First-principles data

dicobalt hexacarbonyl tert-butylacetylene adsorbed on bare Co(0001), coverage 0.68 per nm², intact by rev-vdW-DF2 => shortest bond from adsorbed Co to substrate Co 2.41 Å